According to DFT-HSE06, the C_O-Cl_O associate in baddeleyite (ZrO2) (charge -2, spin 1/2, on the O site with 4 Zr at a mean 2.21 Å and the O site with 3 Zr at a mean 2.09 Å, about C1 symmetry, nucleus: O with 4 Zr at 2.15 to 2.28 Å, 3.75 Å from the atom with the most spin) (remark: the sign means little, as η is near 1) has a CQ(¹⁷O) of -0.47 MHz and a quadrupolar asymmetry parameter ηQ of 0.98. At the TASK level, Mo at the Al site near the interface of a-Al2O3 on ML MoS2 (interface 1, depth 5.0 Å into a-Al2O3, 4 oxygen neighbors) (remark: one site in one model; shallow levels aren't counted; includes a wider rearrangement of the stack) shows an energetically favored charge state with EF at the top of the valence band of monolayer MoS2 of 2 e and a ground-state defect charge q with εF at the monolayer MoS2 conduction-band minimum of 1 e. At the HSE06//r2SCAN+rVV10 level, the removal of one surface atom as InI(g) on I/InP(110) with 12.2 I atoms nm⁻² adsorbed on the originally clean surface (periodic surface cell, 1.47 nm² in area) (remark: not checked against measurements; a lower structure may exist; a rebuilt layer, which a real surface needn't reach; an upper bound) shows a ΔE_rem (minimum over sites found, any ligands supplied by the surface) of 0.20 eV. According to PBEsol on HSE06 geometries, the Ga_Al-Cu_i associate in α-Al2O3 [R-3c, #167] (charge +3, spin 1, about C1 symmetry, nucleus: O with 4 Al at 1.91 to 2.12 Å and 1 Cu at 1.92 Å, 1.92 Å from the atom with the most spin, the higher in isotropic coupling's size of 2 such) has an isotropic hyperfine parameter a for ¹⁷O of -15.2 MHz, an A_dip(¹⁷O) (A∥ = A_iso + 2A_dip) of -14.7 MHz, a CQ(¹⁷O) of -3.42 MHz and a Voronoi atomic spin population ρ of 0.165 electrons. According to HSE06 on r2SCAN geometries, an O atom (neighbours Ga at 1.86 Å (which has 4 O), Ga at 1.90 Å (4 O), In at 2.09 Å (5 O); 2.36 Å from the defect) at an O vacancy holding one H (charge +1; as H on metal; the missing O was bonded to 1 In and 2 Ga; nearest metals Ga at 1.7 Å, In at 2.1 Å, Ga at 2.3 Å, Ga at 3.2 Å and Ga at 3.4 Å) in a-InGaO (In:Ga = 1:5) (remark: such values missed their lab check; a learned potential made the glass) has a ¹⁷O QCC (C_Q) of 6.56 MHz and a ηQ of 0.28. According to DFT-PBEsol, the Sn_Ga-v_Ga associate in 3C-GaP (most stable configuration on the diffusion path) (remark: a rival form or path lies close; not checked against measurements) has a lowest eigenvalue of the elastic dipole tensor in charge state -2, with the Fermi level at the VBM (positive for lattice expansion) of -5.4 eV, a median eigenvalue of Pij for q = -2 and EF = Ev (positive = lattice expansion) of -4.3 eV and a highest principal component of the elastic dipole tensor, P_max (charge state -2, Fermi level at the valence band maximum, positive for expansion of the host) of -3.9 eV. According to transition-state theory with Eckart tunneling on ωB97M-V//ωB97X-D3(BJ), the gas-phase protolysis Al(CH3CH(CH3)O)(CH3)2 + CH3C(O)OH → Al(CH3CH(CH3)O)(CH3C(O)O)(CH3) + CH4 (remark: this method missed its lab check on rates; overstated, as the saddle lies below the reactants) has a base-10 logarithm of the limiting high-pressure rate constant k∞ in cm³ molecule⁻¹ s⁻¹ at 100 °C of -9.5, a base-10 logarithm of the limiting high-pressure rate constant k∞ in cm³ molecule⁻¹ s⁻¹ at 200 °C of -9.5, a base-10 logarithm of the limiting high-pressure rate constant k∞ in cm³ molecule⁻¹ s⁻¹ at 300 °C of -10.1 and a base-10 logarithm of the limiting high-pressure rate constant k∞ in cm³ molecule⁻¹ s⁻¹ at 400 °C of -10.9. According to DFT-r2SCAN, a Zn atom (bonded to 5 O at 1.97 to 2.44 Å) in a-GaZnO (Ga:Zn = 1:5) (defect-free quenched configuration #7) (remark: such values missed their lab check; a learned potential made the glass) has a ⁶⁷Zn C_Q of 6.2 MHz and a ηQ of 0.75.